Calculated properties

Q: What does r²SCAN on r²SCAN+rVV10 geometries give for a freestanding ZrO₂ membrane with (110) faces and 6 cation layers, derived from the tetragonal P42/nmc polymorph (Miller indices referred to a 3.6 × 3.6 × 5.2 Å cell, 3 H₂O adsorbed per 26 Å² surface cell on each side) (remark: not checked against measurements; some molecules are loosely bound and turn easily; sensitive to the arrangement of H)?
A: The vacuum-level difference ΔE_vac between the two sides (absolute value) is 0.00 eV.